Simulation summary

Task: estimate the PBEsol on HSE06 geometries result for Fe on Sn's site in rutile SnO2 (P42/mnm) (charge 0, spin 2, about D2h symmetry, nucleus: Sn with 6 O at 2.04 to 2.08 Å, 3.7 Å from the atom with the most spin, mean of 4 alike) (remark: the isotropic part lacks core polarization).
Answer: Fermi contact term of the ¹¹⁹Sn hyperfine interaction -52.1 MHz and ¹¹⁹Sn dipolar hyperfine coupling T (A∥ = a_iso + 2T) -1.58 MHz